When ZnIn2Se4 (I-4) is measured, the density is 5.36 g/cm³ (direct experimental density, not x-ray). At the r²SCAN+rVV10 level, defect stannite zinc indium selenide shows a density of 5.39 g/cm³ and a cohesive energy of 3.28 eV/atom.
At the r2SCAN level, rhombohedral LuTaN2 (R3m) shows a density of 13.60 g/cm³, an energy above competing phases of 125 meV/atom and a cohesive energy of 7.07 eV/atom.
At the r2SCAN level, cubic ZrRuRhSn (F-43m) shows a density of 10.14 g/cm³, an energy above competing phases of 62 meV/atom, a cohesive energy of 5.86 eV/atom and a states at Fermi level of 0.38 per eV per atom.
According to r2SCAN, hexagonal Ge3(BO3)N3 (P63/m) has a density of 4.27 g/cm³ and a cohesive energy of 5.18 eV/atom.
According to r²SCAN+rVV10, trigonal Ag2PtBr6 (P-3) has a density of 6.48 g/cm³, an energy above competing phases of 56 meV/atom and a cohesive energy of 2.73 eV/atom.
As measured, LiI(H2O) (phase not stated) has a density of 3.13 g/cm³. At the r²SCAN+rVV10 level, orthorhombic LiI·H2O (Pmma) shows a density of 3.33 g/cm³, an energy above competing phases of -5 meV/atom and a cohesive energy of 3.35 eV/atom.
At the r²SCAN+rVV10 level, 2H-LiNbS2 shows a density of 4.34 g/cm³, an energy above competing phases of -66 meV/atom and a cohesive energy of 5.16 eV/atom.
According to r2SCAN, tetragonal CsNaTiO3 (I4mm) has a density of 4.60 g/cm³ and a cohesive energy of 5.00 eV/atom.
Experimentally, PbClF (P4/nmm) has a density of 7.05 g/cm³ (tetragonal, 298 K). According to r2SCAN, matlockite (PbClF) (P4/nmm) has a density of 7.07 g/cm³.
According to r²SCAN+rVV10, cubic KNdBi6 (Fm-3m) has a density of 9.69 g/cm³ and a states at Fermi level of 0.562 per eV per atom.
According to r2SCAN, Ni7Ga9 (P-3m1) has a density of 8.30 g/cm³, an energy above competing phases of 24 meV/atom, a cohesive energy of 4.03 eV/atom and a states at Fermi level of 0.33 per eV per atom.
As measured, Sb2S3 (Pnma) has a density of 4.6276 g/cm³ (stibnite, X-ray). According to r²SCAN+D4, stibnite diantimony trisulfide has a density of 4.53 g/cm³ and an energy above competing phases of -65 meV/atom.
According to r2SCAN, trigonal Th2(CN2)N2 (P-3m1) has a density of 7.70 g/cm³ and a cohesive energy of 6.99 eV/atom.
In the lab, Mg3Bi2 (P-3m1) shows a density of 5.945 g/cm³ (298 K). At the r²SCAN+rVV10 level, trigonal trimagnesium dibismuthide shows a density of 5.91 g/cm³, an energy above competing phases of -75 meV/atom and a cohesive energy of 2.42 eV/atom.
At the PBEsol level, LiZr2NbIn2 (P4/mmm) shows a density of 7.05 g/cm³ and a states at Fermi level of 0.78 per eV per atom.
In experiments on AlI3 (P21/c), the density is 3.98 g/cm³ (288 to 298 K) and the cohesive energy is 2.46 eV per atom (heats of formation). At the r²SCAN+rVV10 level, monoclinic aluminium triiodide (AlI3) (P21/c) shows a density of 4.14 g/cm³, an energy above competing phases of -203 meV/atom and a cohesive energy of 2.76 eV/atom.
At the r2SCAN level, hexagonal LiPd (P-6m2) shows a density of 6.86 g/cm³, an energy above competing phases of -47 meV/atom, a cohesive energy of 3.25 eV/atom and a states at Fermi level of 0.27 per eV per atom.
According to r2SCAN, hexagonal InGaO3 (P63/mmc) has a density of 6.71 g/cm³, an energy above competing phases of -2 meV/atom and a cohesive energy of 4.72 eV/atom.
According to r²SCAN+rVV10, tetragonal TiGa2 (I41/amd) has a density of 6.81 g/cm³, an energy above competing phases of -25 meV/atom, a cohesive energy of 4.17 eV/atom and a states at Fermi level of 0.30 per eV per atom.
According to r2SCAN, hexagonal CsTl(NO3)2 (P-6m2) has a density of 4.22 g/cm³, an energy above competing phases of 41 meV/atom and a cohesive energy of 3.73 eV/atom.
At the r²SCAN+rVV10 level, orthorhombic LaPd (Cmcm) shows a density of 8.10 g/cm³, an energy above competing phases of -61 meV/atom, a cohesive energy of 5.16 eV/atom and a states at Fermi level of 0.69 per eV per atom.
At the PBEsol level, PdTe5 (P4/mmm) shows a density of 7.41 g/cm³ and a states at Fermi level of 0.64 per eV per atom.
According to r2SCAN, Ca2YbIn2H2 (I4/mmm) has a density of 5.36 g/cm³, an energy above competing phases of 11 meV/atom, a cohesive energy of 2.87 eV/atom and a states at Fermi level of 0.38 per eV per atom.
At the r2SCAN level, rhombohedral CaLaH5 (R-3m) shows a density of 3.56 g/cm³, an energy above competing phases of 30 meV/atom and a cohesive energy of 3.18 eV/atom.